DFT results

IrRhZnAl (F-43m), -2.4% biaxial strain in the (110) plane; PBEsol+DMFT; largest paramagnetic-state d-shell local moment at long times 0.000 μB; max. d-shell μ_inst 1.093 μB; effective mass enhancement 1.041
Pt4 S2 Se5 Te1 (P3m1), (0001) in-plane biaxial strain of +1.5%, no out-of-plane cell relaxation; r²SCAN+D3(BJ) (remark: without LO-TO splitting); top zone-centre optical mode 305 1/cm